r2SCAN run on a-In–Ga–Zn–O with cation ratio In:Ga:Zn = 10:1:1, O atom (bonded to 2 In and 1 Zn; 3.11 Å from the defect) at interstitial H (charge +1; as a hydroxyl; nearest metals In at 2.5 Å, In at 2.7 Å, Zn at 2.7 Å, In at 2.9 Å and In at 3.1 Å) (remark: not checked against measurements; a learned potential made the glass; without the cell's charged background, about 0.2 eV higher per unit of positive charge; with the core hole its sign may differ) finished: initial-state O 1s binding energy relative to the average for oxygen in the defect-free film = 0.03 eV, initial-state oxygen 1s core-electron binding energy minus that of the same atom without the defect = 0.50 eV
r2SCAN run on a-In–Ga–Zn–O with cation ratio In:Ga:Zn = 1:1:4, O atom (bonded to 1 In, 1 Ga and 1 Zn; to 1 In, 1 Ga and 2 Zn without the defect; 2.60 Å from the defect) at interstitial H (charge -1; as a hydroxyl; nearest metals Zn at 2.2 Å, Zn at 2.4 Å, Zn at 2.4 Å, Ga at 2.6 Å and In at 2.9 Å) (remark: not checked against measurements; a learned potential made the glass; it may ionize in a larger cell; metals trap two of the electrons, and in HSE06 such forms are almost never as stable as charge +1; without the cell's charged background, about 0.2 eV higher per unit of positive charge; with the core hole its sign may differ) finished: initial-state O 1s binding energy relative to the average for oxygen in the defect-free film = -0.62 eV, initial-state oxygen 1s core-electron binding energy minus that of the same atom without the defect = -0.56 eV
r2SCAN run on low-density amorphous structure of InGaZnO4 at 5.53 grams per cubic centimetre, O atom (bonded to 2 In and 1 Zn; 3.10 Å from the defect) at an O vacancy holding two H (charge 0; as two H on metals; the missing O was bonded to 3 In and 1 Ga; nearest metals Ga at 1.9 Å, In at 2.3 Å, In at 2.4 Å, In at 2.8 Å and In at 3.6 Å) (remark: not checked against measurements; a learned potential made the glass; includes a lasting rearrangement of the glass; with the core hole its sign may differ) finished: initial-state O 1s binding energy relative to the average for oxygen in the defect-free film = -0.27 eV, initial-state oxygen 1s core-electron binding energy minus that of the same atom without the defect = -0.01 eV
r2SCAN run on a-In–Ga–Zn–O with cation ratio In:Ga:Zn = 5:1:3, O atom (bonded to 2 In and 1 Zn; 3.10 Å from the defect) at interstitial H (charge -1; as H on metal; nearest metals In at 1.9 Å, In at 2.1 Å, Ga at 2.2 Å, Zn at 3.0 Å and Zn at 3.1 Å) (remark: not checked against measurements; a learned potential made the glass; usually not the lowest form at this charge; without the cell's charged background, about 0.2 eV higher per unit of positive charge; with the core hole its sign may differ) finished: initial-state O 1s binding energy relative to the average for oxygen in the defect-free film = -0.58 eV, initial-state oxygen 1s core-electron binding energy minus that of the same atom without the defect = 0.02 eV
r2SCAN run on amorphous In-Ga-Zn oxide (In:Ga:Zn = 4:2:3), O atom (bonded to 2 In, 1 Ga and 1 Zn; 2.72 Å from the defect) at an O vacancy holding two H (charge 0; as two H on metals; the missing O was bonded to 3 In and 1 Zn; nearest metals Zn at 2.1 Å, In at 2.2 Å, In at 2.3 Å, In at 2.5 Å and Zn at 3.1 Å) (remark: not checked against measurements; a learned potential made the glass; with the core hole its sign may differ) finished: initial-state O 1s binding energy relative to the average for oxygen in the defect-free film = 0.05 eV, initial-state oxygen 1s core-electron binding energy minus that of the same atom without the defect = 0.16 eV
r2SCAN run on a-In–Ga–Zn–O with cation ratio In:Ga:Zn = 1:1:2, O atom (bonded to 1 In, 1 Ga and 1 Zn; to 2 In, 1 Ga and 1 Zn without the defect; 2.43 Å from the defect) at an O vacancy holding one H (charge -1; as H on metal; the missing O was bonded to 1 In, 1 Ga and 2 Zn; nearest metals In at 1.7 Å, In at 2.1 Å, Zn at 2.2 Å, Ga at 2.7 Å and Zn at 3.2 Å) (remark: not checked against measurements; a learned potential made the glass; metals trap two of the electrons, and in HSE06 such forms are almost never as stable as charge +1; includes a lasting rearrangement of the glass; without the cell's charged background, about 0.2 eV higher per unit of positive charge; with the core hole its sign may differ) finished: initial-state O 1s binding energy relative to the average for oxygen in the defect-free film = -0.15 eV, initial-state oxygen 1s core-electron binding energy minus that of the same atom without the defect = 0.44 eV
r2SCAN run on a-In–Ga–Zn–O with cation ratio In:Ga:Zn = 1:4:1, O atom (bonded to 1 Ga and 3 Zn; 3.22 Å from the defect) at an O vacancy holding two H (charge +2; as one H on metal and a hydroxyl; the missing O was bonded to 1 In and 2 Ga; nearest metals Ga at 1.6 Å, Ga at 2.0 Å, In at 2.6 Å, Ga at 3.2 Å and Ga at 3.3 Å) (remark: not checked against measurements; a learned potential made the glass; without the cell's charged background, about 0.2 eV higher per unit of positive charge; with the core hole its sign may differ) finished: initial-state O 1s binding energy relative to the average for oxygen in the defect-free film = 0.15 eV, initial-state oxygen 1s core-electron binding energy minus that of the same atom without the defect = -0.06 eV
r2SCAN run on amorphous In-Zn mixed oxide with a molar In-to-Zn ratio of 1:2, O atom (neighbours In at 2.06 Å (which has 3 O), In at 2.19 Å (6 O), In at 2.20 Å (6 O); 1.71 Å from the defect) at an O vacancy holding two H (charge 0; as two H on metals; the missing O was bonded to 4 In; nearest metals In at 2.3 Å, In at 2.6 Å, In at 2.6 Å, In at 2.8 Å and Zn at 3.0 Å) (remark: not checked against measurements; a learned potential made the glass; with the core hole its sign may differ) finished: initial-state O 1s binding energy relative to the average for oxygen in the defect-free film = -0.31 eV, initial-state oxygen 1s core-electron binding energy minus that of the same atom without the defect = -0.65 eV
r2SCAN run on amorphous In-Ga mixed oxide with a molar In-to-Ga ratio of 1:1, O atom (bonded to 3 In and 1 Ga; 3.20 Å from the defect) at interstitial H (charge -1; as a hydroxyl; nearest metals In at 2.7 Å, In at 2.7 Å, Ga at 2.9 Å, In at 3.0 Å and In at 3.0 Å) (remark: not checked against measurements; a learned potential made the glass; metals trap two of the electrons, and in HSE06 such forms are almost never as stable as charge +1; without the cell's charged background, about 0.2 eV higher per unit of positive charge; with the core hole its sign may differ) finished: initial-state O 1s binding energy relative to the average for oxygen in the defect-free film = -0.42 eV, initial-state oxygen 1s core-electron binding energy minus that of the same atom without the defect = -0.53 eV
r2SCAN run on amorphous In-Ga oxide (In:Ga = 3:1), O atom (bonded to 3 In and 1 Ga; 2.71 Å from the defect) at an O vacancy holding two H (charge 0; as two H on metals; the missing O was bonded to 3 In; nearest metals In at 1.9 Å, In at 2.1 Å, In at 2.1 Å, In at 3.7 Å and In at 3.7 Å) (remark: not checked against measurements; a learned potential made the glass; with the core hole its sign may differ) finished: initial-state O 1s binding energy relative to the average for oxygen in the defect-free film = 0.14 eV, initial-state oxygen 1s core-electron binding energy minus that of the same atom without the defect = -0.01 eV
r2SCAN run on a-In–Ga–Zn–O with cation ratio In:Ga:Zn = 2:1:1, O atom (bonded to 3 In; 2.85 Å from the defect) at an O vacancy holding one H (charge +1; as H on metal; the missing O was bonded to 3 In and 1 Zn; nearest metals Zn at 1.9 Å, In at 2.2 Å, In at 2.4 Å, In at 2.6 Å and In at 3.5 Å) (remark: not checked against measurements; a learned potential made the glass; without the cell's charged background, about 0.2 eV higher per unit of positive charge; with the core hole its sign may differ) finished: initial-state O 1s binding energy relative to the average for oxygen in the defect-free film = -0.33 eV, initial-state oxygen 1s core-electron binding energy minus that of the same atom without the defect = 0.22 eV
r2SCAN run on amorphous Ga-Zn mixed oxide with a molar Ga-to-Zn ratio of 2:1, O atom (bonded to 3 Ga; 3.89 Å from the defect) at interstitial H (charge -1; as a hydroxyl; nearest metals Ga at 2.5 Å, Ga at 2.5 Å, Zn at 2.9 Å, Ga at 3.0 Å and Ga at 3.2 Å) (remark: not checked against measurements; a learned potential made the glass; metals trap two of the electrons, and in HSE06 such forms are almost never as stable as charge +1; includes a lasting rearrangement of the glass; without the cell's charged background, about 0.2 eV higher per unit of positive charge; with the core hole its sign may differ) finished: initial-state O 1s binding energy relative to the average for oxygen in the defect-free film = 0.58 eV, initial-state oxygen 1s core-electron binding energy minus that of the same atom without the defect = 0.01 eV
r2SCAN run on amorphous In-Ga mixed oxide with a molar In-to-Ga ratio of 1:2, O atom (bonded to 1 In and 2 Ga; 2.70 Å from the defect) at an O vacancy (charge 0; the missing O was bonded to 4 Ga; nearest metals Ga at 1.8 Å, Ga at 2.1 Å, Ga at 2.3 Å, Ga at 2.3 Å and Ga at 3.2 Å) (remark: not checked against measurements; a learned potential made the glass; with the core hole its sign may differ) finished: initial-state O 1s binding energy relative to the average for oxygen in the defect-free film = 0.05 eV, initial-state oxygen 1s core-electron binding energy minus that of the same atom without the defect = -0.34 eV
r2SCAN run on amorphous In-Zn oxide (In:Zn = 1:3), O atom (bonded to 1 In and 3 Zn; 3.01 Å from the defect) at an O vacancy (charge 0; the missing O was bonded to 1 In and 3 Zn; nearest metals Zn at 1.7 Å, In at 1.9 Å, Zn at 1.9 Å, Zn at 2.2 Å and Zn at 3.0 Å) (remark: not checked against measurements; a learned potential made the glass; it may ionize in a larger cell; with the core hole its sign may differ) finished: initial-state O 1s binding energy relative to the average for oxygen in the defect-free film = 0.15 eV, initial-state oxygen 1s core-electron binding energy minus that of the same atom without the defect = -0.04 eV
r2SCAN run on amorphous In-Ga-Zn oxide (In:Ga:Zn = 4:1:1), O atom (bonded to 2 In and 1 Ga; 3.07 Å from the defect) at interstitial H (charge -1; as a hydroxyl; nearest metals Ga at 2.4 Å, In at 2.6 Å, In at 2.7 Å, In at 2.8 Å and In at 3.2 Å) (remark: not checked against measurements; a learned potential made the glass; metals trap two of the electrons, and in HSE06 such forms are almost never as stable as charge +1; includes a lasting rearrangement of the glass; without the cell's charged background, about 0.2 eV higher per unit of positive charge; with the core hole its sign may differ) finished: initial-state O 1s binding energy relative to the average for oxygen in the defect-free film = 0.00 eV, initial-state oxygen 1s core-electron binding energy minus that of the same atom without the defect = -0.02 eV
r2SCAN run on a-In–Ga–Zn–O with cation ratio In:Ga:Zn = 2:1:3, O atom (bonded to 3 In and 1 Zn; to 3 In and 2 Zn without the defect; 3.16 Å from the defect) at an O vacancy (charge 0; the missing O was bonded to 1 In and 2 Zn; nearest metals In at 1.2 Å, Zn at 2.3 Å, Zn at 2.4 Å, In at 3.0 Å and Zn at 3.1 Å) (remark: not checked against measurements; a learned potential made the glass; includes a lasting rearrangement of the glass; with the core hole its sign may differ) finished: initial-state O 1s binding energy relative to the average for oxygen in the defect-free film = 0.18 eV, initial-state oxygen 1s core-electron binding energy minus that of the same atom without the defect = -0.20 eV
r2SCAN run on amorphous In-Zn oxide (In:Zn = 1:5), O atom (bonded to 4 Zn; 3.90 Å from the defect) at an O vacancy holding two H (charge +2; as one H on metal and a hydroxyl; the missing O was bonded to 3 In; nearest metals In at 2.1 Å, In at 2.2 Å, In at 2.9 Å, Zn at 3.5 Å and In at 3.6 Å) (remark: not checked against measurements; a learned potential made the glass; without the cell's charged background, about 0.2 eV higher per unit of positive charge; with the core hole its sign may differ) finished: initial-state O 1s binding energy relative to the average for oxygen in the defect-free film = 0.14 eV, initial-state oxygen 1s core-electron binding energy minus that of the same atom without the defect = 0.18 eV
r2SCAN run on amorphous Ga-Zn mixed oxide with a molar Ga-to-Zn ratio of 1:5, O atom (bonded to 2 Ga and 1 Zn; 3.21 Å from the defect) at an O vacancy holding one H (charge -1; as H on metal; the missing O was bonded to 2 Ga and 1 Zn; nearest metals Ga at 1.7 Å, Zn at 1.8 Å, Ga at 2.5 Å, Zn at 3.1 Å and Zn at 3.3 Å) (remark: not checked against measurements; a learned potential made the glass; metals trap two of the electrons, and in HSE06 such forms are almost never as stable as charge +1; without the cell's charged background, about 0.2 eV higher per unit of positive charge; with the core hole its sign may differ) finished: initial-state O 1s binding energy relative to the average for oxygen in the defect-free film = -0.08 eV, initial-state oxygen 1s core-electron binding energy minus that of the same atom without the defect = -0.10 eV
r2SCAN run on a-In–Ga–Zn–O with cation ratio In:Ga:Zn = 3:1:2, O atom (bonded to 3 In and 1 Ga; 3.04 Å from the defect) at interstitial H (charge -1; as H on metal; nearest metals In at 1.8 Å, Zn at 1.8 Å, In at 2.8 Å, Zn at 2.8 Å and Zn at 3.0 Å) (remark: not checked against measurements; a learned potential made the glass; usually not the lowest form at this charge; includes a lasting rearrangement of the glass; without the cell's charged background, about 0.2 eV higher per unit of positive charge; with the core hole its sign may differ) finished: initial-state O 1s binding energy relative to the average for oxygen in the defect-free film = -0.20 eV, initial-state oxygen 1s core-electron binding energy minus that of the same atom without the defect = 0.04 eV
r2SCAN run on In2O3 with an amorphous structure, O atom (bonded to 4 In; 3.03 Å from the defect) at an O vacancy holding one H (charge -1; as H on metal; the missing O was bonded to 3 In; nearest metals In at 2.1 Å, In at 2.4 Å, In at 2.5 Å, In at 3.2 Å and In at 3.6 Å) (remark: not checked against measurements; a learned potential made the glass; it may ionize in a larger cell; metals trap two of the electrons, and in HSE06 such forms are almost never as stable as charge +1; includes a lasting rearrangement of the glass; without the cell's charged background, about 0.2 eV higher per unit of positive charge; with the core hole its sign may differ) finished: initial-state O 1s binding energy relative to the average for oxygen in the defect-free film = -0.21 eV, initial-state oxygen 1s core-electron binding energy minus that of the same atom without the defect = -0.15 eV